Q: What does DFT (r2SCAN) give for AgLaF4 (P4/mmm)?
A: The mean atomic volume is 15.9 Å³ per atom.

Task: estimate the r2SCAN+SOC result for IrRh3 (Pm-3m).
Answer: density of electronic states g(E) within roughly 0.2 eV on either side of the Fermi level 1.204 states/eV per atom

Task: estimate the DFT (PBEsol) result for RhIn (P63/mmc) (on the lattice of PdIn).
Answer: (ρλ)_c 16.82 10⁻¹⁶ Ω m²

Task: estimate the MS-PBEl result for Co2WAl (P4/mmm).
Answer: mean atomic volume 12.0 Å³ per atom